The reaction O-H* + Hf(NMe2)4 → O-Hf(NMe2)3* + HNMe2 (Hf(NMe2)4 = tetrakis(dimethylamido)hafnium) at a full inhibitor layer of CF3COOH (bound by CF3COOH + OH* → C2O2F3* + H2O; 3.4 per nm²) on amorphous SiO2 with 4.1 OH per nm² (1.45 nm² cell, gas at 10 Pa) was studied in transition-state theory on ωB97M-V//r2SCAN+rVV10 (remark: not checked against measurements; from a constrained structure, not a true saddle; one patch of a glass that a learned potential made; the slab has a lower form; with estimated vibrations), where its log10 of the net rate per site in s⁻¹, ignoring competing reactions (150 °C) equals -5.5, its log10 of the net rate per site in s⁻¹, ignoring competing reactions (250 °C) equals -5.5 and its log10 of the net rate per site in s⁻¹, ignoring competing reactions (350 °C) equals -5.4.
Within transition-state theory on r2SCAN+rVV10, the reaction HfCp(NMe2)3 → Hf(C5H5)(NMe2)2* + NMe2* (HfCp(NMe2)3 = (cyclopentadienyl)tris(dimethylamido)hafnium) on amorphous HfO2 surface with an OH density of 6.7 nm⁻² (1.19 nm² slab cell, gas phase at 10 Pa) (remark: this method missed its lab check on sticking probabilities; a higher saddle may lie on the way; includes a rearrangement of the surface; no saddle was found; one patch of a glass that a learned potential made; the path is probably at a poor site; the product can fall back, so it assumes a further step that takes 1 s; with estimated vibrations) is found to have a log10 of the net rate per site in s⁻¹, ignoring competing reactions (150 °C) of -3.7, a log10 of the net rate per site in s⁻¹, ignoring competing reactions (250 °C) of -6.6, a log10 of the net rate per site in s⁻¹, ignoring competing reactions (350 °C) of -8.8 and a log10 of the net rate per site in s⁻¹, ignoring competing reactions (450 °C) of -10.4.
The reaction O-H* + Ru(tmm)(CO)3 → O-Ru(CO)3(tmm·H)* (Ru(tmm)(CO)3 = tricarbonyl(trimethylenemethane)ruthenium) at a full inhibitor layer of (dimethylamino)trimethylsilane (bound by SiMe3(NMe2) + H* → SiC3H9* + C2H7N; 3.4 per nm²), less one molecule per cell, on amorphous TiO2 surface with an OH density of 4.1 nm⁻² (1.46 nm² slab cell, gas phase at 10 Pa) was studied in transition-state theory on r2SCAN+rVV10 (remark: not checked against measurements; one patch of a glass that a learned potential made; the product can fall back, so it assumes a further step that takes 1 s; with estimated vibrations), where its log10 of the net rate per site in s⁻¹, ignoring competing reactions (150 °C) equals -5.0, its log10 of the net rate per site in s⁻¹, ignoring competing reactions (250 °C) equals -6.7 and its log10 of the net rate per site in s⁻¹, ignoring competing reactions (350 °C) equals -7.9.
Within transition-state theory on optB88-vdW//r2SCAN+rVV10, the reaction [C5H9O2]* + Mo(CO)6 → [C5H9O2]Mo(CO)5* + CO at a full inhibitor layer of pivalic acid (bound by tBuCOOH + NH2* → C5H9O2* + NH3; 3.4 per nm²) on amorphous Si3N4 with 4.3 NH2 and 4.3 NH per nm² (1.16 nm² cell, gas at 10 Pa) (remark: not checked against measurements; from a constrained structure, not a true saddle; its edge-sharing tetrahedra may be unusually reactive; one patch of a glass that a learned potential made; the slab has a lower form; with estimated vibrations) is found to have a log10 of the net rate per site in s⁻¹, ignoring competing reactions (150 °C) of -16.0, a log10 of the net rate per site in s⁻¹, ignoring competing reactions (250 °C) of -13.0 and a log10 of the net rate per site in s⁻¹, ignoring competing reactions (350 °C) of -10.9.
The reaction HfCp(NMe2)3 → Hf(C5H5)(NMe2)2* + NMe2* (HfCp(NMe2)3 = (cyclopentadienyl)tris(dimethylamido)hafnium) at a full inhibitor layer of N,N-dimethylaniline (bound by PhNMe2 → C8H10N* + ½ H2; 1.9 per nm²) on Ru(0001) (clean surface) (1.57 nm² slab cell, gas phase at 10 Pa) was studied in transition-state theory on optB88-vdW//r2SCAN+rVV10 (remark: not checked against measurements; from a constrained structure, not a true saddle; the final products' energy is unknown; the inhibitors move aside, over an unknown barrier; with estimated vibrations), where its log10 of the net rate per site in s⁻¹, ignoring competing reactions (150 °C) equals -33.0, its log10 of the net rate per site in s⁻¹, ignoring competing reactions (250 °C) equals -28.1 and its log10 of the net rate per site in s⁻¹, ignoring competing reactions (350 °C) equals -24.7.
The reaction MoCl5 → MoCl4* + Cl* at a full inhibitor layer of isopropanol (bound by iPrOH → C3H7O* + ½ H2; 3.9 per nm²) on Mo(110) (clean surface) (1.54 nm² slab cell, gas phase at 10 Pa) was studied in transition-state theory on optB88-vdW//r2SCAN+rVV10 (remark: not checked against measurements; other bonds change too; the inhibitors move aside, over an unknown barrier; the product can fall back, so it assumes a further step that takes 1 s; with estimated vibrations), where its log10 of the net rate per site in s⁻¹, ignoring competing reactions (250 °C) equals 2.2, its log10 of the net rate per site in s⁻¹, ignoring competing reactions (400 °C) equals 1.7 and its log10 of the net rate per site in s⁻¹, ignoring competing reactions (550 °C) equals 1.4.
Within transition-state theory on rev-vdW-DF2//r2SCAN+rVV10, the reaction O-H* + MoCl5 → O-MoCl4* + HCl at a full inhibitor layer of methanethiol (bound by MeSH + OH* → CH3S* + H2O; 4.5 per nm²), less one molecule per cell, on amorphous Al2O3 surface with an OH density of 7.2 nm⁻² (1.11 nm² slab cell, gas phase at 10 Pa) (remark: not checked against measurements; an unconfirmed saddle; one patch of a glass that a learned potential made; the slab has a lower form; with estimated vibrations) is found to have a log10 of the net rate per site in s⁻¹, ignoring competing reactions (250 °C) of -7.9, a log10 of the net rate per site in s⁻¹, ignoring competing reactions (400 °C) of -6.6 and a log10 of the net rate per site in s⁻¹, ignoring competing reactions (550 °C) of -5.8.
The reaction Si-H* + TiBr4 → Si-Br* + TiHBr3 on H-passivated Si(100)-2×1 with each dimer atom bonded to one H (1.18 nm² slab cell, gas phase at 10 Pa) was studied in transition-state theory on rev-vdW-DF2//r2SCAN+rVV10 (remark: this method missed its lab check on sticking probabilities), where its log10 of the net rate per site in s⁻¹, ignoring competing reactions (150 °C) equals -9.1, its log10 of the net rate per site in s⁻¹, ignoring competing reactions (250 °C) equals -7.5, its log10 of the net rate per site in s⁻¹, ignoring competing reactions (350 °C) equals -6.4 and its log10 of the net rate per site in s⁻¹, ignoring competing reactions (450 °C) equals -5.6.
The reaction Hf(NMe2)4 → C8H23HfN4* + H* (by C-H scission; Hf(NMe2)4 = tetrakis(dimethylamido)hafnium) at a full inhibitor layer of butylphosphonic acid (bound by BuPO3H2 → PC4H10O3* + ½ H2; 5.4 per nm²), less one molecule per cell, on Cu(111) (clean surface) (1.48 nm² slab cell, gas phase at 10 Pa) was studied in transition-state theory on r2SCAN+rVV10 (remark: not checked against measurements; a surface atom is drawn up, over an unknown barrier; from a constrained structure, not a true saddle; the final products' energy is unknown; the inhibitors move aside, over an unknown barrier; the reference layer relaxed to a lower form; with estimated vibrations), where its log10 of the net rate per site in s⁻¹, ignoring competing reactions (150 °C) equals -38.5, its log10 of the net rate per site in s⁻¹, ignoring competing reactions (250 °C) equals -32.2 and its log10 of the net rate per site in s⁻¹, ignoring competing reactions (350 °C) equals -27.9.
Within transition-state theory on r2SCAN+rVV10, the reaction aniline → NHPh* + H* (by N-H scission) on hydroxylated monoclinic ZrO2(-111) with 4.5 bridging OH nm⁻² (1.33 nm² slab cell, gas phase at 10 Pa) (remark: this method missed its lab check on sticking probabilities; includes a rearrangement of the surface; the product can fall back, so it assumes a further step that takes 1 s; with estimated vibrations) is found to have a log10 of the net rate per site in s⁻¹, ignoring competing reactions (150 °C) of -9.0, a log10 of the net rate per site in s⁻¹, ignoring competing reactions (250 °C) of -7.4, a log10 of the net rate per site in s⁻¹, ignoring competing reactions (350 °C) of -7.6 and a log10 of the net rate per site in s⁻¹, ignoring competing reactions (450 °C) of -8.5.
Within transition-state theory on rev-vdW-DF2//r2SCAN+rVV10, the reaction AlMe3 → AlMe2* + Me* (AlMe3 = trimethylaluminium) at a full inhibitor layer of bis(dimethylamino)dimethylsilane (bound by SiMe2(NMe2)2 → SiC4H12N* + C2H6N*; 1.3 per nm²), less one molecule per cell, on W(110) (clean surface) (1.48 nm² slab cell, gas phase at 10 Pa) (remark: not checked against measurements; from a constrained structure, not a true saddle; the product can fall back, so it assumes a further step that takes 1 s; with estimated vibrations) is found to have a log10 of the net rate per site in s⁻¹, ignoring competing reactions (150 °C) of 2.5, a log10 of the net rate per site in s⁻¹, ignoring competing reactions (250 °C) of 2.0 and a log10 of the net rate per site in s⁻¹, ignoring competing reactions (350 °C) of 1.5.
The reaction BuSH → SBu* + H* (by S-H scission, opening one of the surface's Si-Ge bonds; BuSH = butanethiol) on Si0.5Ge0.5(100), with OH on each dimer's Si and H on its Ge, on alternate sides of the row (1.22 nm² slab cell, gas phase at 10 Pa) was studied in transition-state theory on r2SCAN+rVV10 (remark: this method missed its lab check on sticking probabilities; one random arrangement of the alloy; the product can fall back, so it assumes a further step that takes 1 s), where its log10 of the net rate per site in s⁻¹, ignoring competing reactions (150 °C) equals -8.5, its log10 of the net rate per site in s⁻¹, ignoring competing reactions (250 °C) equals -7.1, its log10 of the net rate per site in s⁻¹, ignoring competing reactions (350 °C) equals -7.5 and its log10 of the net rate per site in s⁻¹, ignoring competing reactions (450 °C) equals -8.3.
The reaction BuPO3H2 → O2P(OH)Bu* + H* (by O-H scission; BuPO3H2 = butylphosphonic acid) on amorphous Ta2O5 surface with an OH density of 4.7 nm⁻² (1.27 nm² slab cell, gas phase at 10 Pa) was studied in transition-state theory on optB88-vdW//r2SCAN+rVV10 (remark: r2SCAN+rVV10 missed its lab check on sticking probabilities; one patch of a glass that a learned potential made; the product can fall back, so it assumes a further step that takes 1 s; the slab has a lower form; with estimated vibrations), where its log10 of the net rate per site in s⁻¹, ignoring competing reactions (150 °C) equals -3.2, its log10 of the net rate per site in s⁻¹, ignoring competing reactions (250 °C) equals -2.5, its log10 of the net rate per site in s⁻¹, ignoring competing reactions (350 °C) equals -2.0 and its log10 of the net rate per site in s⁻¹, ignoring competing reactions (450 °C) equals -3.2.
Within transition-state theory on rev-vdW-DF2//r2SCAN+rVV10, the reaction triazole → C2H2N3* + H* (by N-H scission, on the surface's metal atoms; triazole = 1,2,4-triazole) on bare TiN(100) (1.16 nm² cell, gas at 10 Pa) (remark: this method missed its lab check on sticking probabilities; assumes that the H is carried off; with estimated vibrations) is found to have a log10 of the net rate per site in s⁻¹, ignoring competing reactions (150 °C) of 0.9, a log10 of the net rate per site in s⁻¹, ignoring competing reactions (250 °C) of 0.7, a log10 of the net rate per site in s⁻¹, ignoring competing reactions (350 °C) of 0.7 and a log10 of the net rate per site in s⁻¹, ignoring competing reactions (450 °C) of 0.7.
Within transition-state theory on rev-vdW-DF2//r2SCAN+rVV10, the reaction O-H* + MoO2Cl2 → O-MoO2Cl* + HCl at a full inhibitor layer of (dimethylamino)trimethylsilane (bound by SiMe3(NMe2) + H* → SiC3H9* + C2H7N; 2.7 per nm²) on a-MoO3 surface (4.1 OH nm⁻²) representing the native oxide of molybdenum (1.46 nm² slab cell, gas phase at 10 Pa) (remark: not checked against measurements; a surface atom is drawn up, over an unknown barrier; from a constrained structure, not a true saddle; one patch of a glass that a learned potential made; the products lie above the transition state; with estimated vibrations) is found to have a log10 of the net rate per site in s⁻¹, ignoring competing reactions (250 °C) of -1.0, a log10 of the net rate per site in s⁻¹, ignoring competing reactions (400 °C) of -1.0 and a log10 of the net rate per site in s⁻¹, ignoring competing reactions (550 °C) of -1.0.
The reaction [C4H10O3P]* + Ru(tmm)(CO)3 → [C4H10O3P]Ru(tmm)(CO)2* + CO (Ru(tmm)(CO)3 = tricarbonyl(trimethylenemethane)ruthenium) at a full inhibitor layer of butylphosphonic acid (bound by BuPO3H2 + OH* → PC4H10O3* + H2O; 5.6 per nm²) on Cu2O(100) with 5.6 bridging OH per nm² (a model of copper's native oxide) (1.43 nm² cell, gas at 10 Pa) was studied in transition-state theory on optB88-vdW//r2SCAN+rVV10 (remark: not checked against measurements; from a constrained structure, not a true saddle; the final products' energy is unknown; with estimated vibrations), where its log10 of the net rate per site in s⁻¹, ignoring competing reactions (150 °C) equals -77.8, its log10 of the net rate per site in s⁻¹, ignoring competing reactions (250 °C) equals -63.1 and its log10 of the net rate per site in s⁻¹, ignoring competing reactions (350 °C) equals -53.1.
The reaction RuCp2 → C10H9Ru* + H* (by C-H scission, with further changes of bonds; RuCp2 = bis(cyclopentadienyl)ruthenium) on bare TiSi2(001) in the C54 phase (1.57 nm² slab cell, gas phase at 10 Pa) was studied in transition-state theory on rev-vdW-DF2//r2SCAN+rVV10 (remark: this method missed its lab check on sticking probabilities; a higher saddle may lie on the way; includes a rearrangement of the surface; other bonds change too; the adsorbed molecule has a nearly broken bond; the slab has a lower form), where its log10 of the net rate per site in s⁻¹, ignoring competing reactions (150 °C) equals 4.2, its log10 of the net rate per site in s⁻¹, ignoring competing reactions (250 °C) equals 4.2, its log10 of the net rate per site in s⁻¹, ignoring competing reactions (350 °C) equals 4.1 and its log10 of the net rate per site in s⁻¹, ignoring competing reactions (450 °C) equals 4.1.